Computed values

formula	space group	method	remark	top optical phonon [cm⁻¹]
H2NbBiO6	R-3	SevenNet-l3i5 (machine-learned potential)	without LO-TO splitting	1275